Computed values

Sn3Si5GeC3 (Cm), -3% biaxial strain in the (001) plane by r²SCAN+D3(BJ)-ATM -> energy relative to the unstrained cell 27.80 meV/atom, mean in-plane stress, positive in tension -8.514 GPa
MnPt8 (I4/mmm), sheared by +6.75% between the [100] and [001] axes by MACE-MPA-0 (machine-learned potential) -> energy relative to the unstrained cell 20.21 meV/atom, shear stress 6.247 GPa